Within r2SCAN on r2SCAN+rVV10 geometries, a surface Hf atom (bonded to 5 O and N, and to F of the adsorbate; 1.2 Å below the adsorbate-free surface's top heavy atom) beside reacted HF (split into F (on Hf) and H (on N)) on aminated monoclinic HfO2(001), with 3.8 bridging NH2 and 3.8 bridging OH per nm² (coverage 0.95 per nm²) (remark: the surface is metastable, as it has a lower form; other products may be lower) is found to have a Hf Bader charge (ground state) of 2.63 e and a Bader charge of Hf with the core hole (hole charge included) of 2.79 e.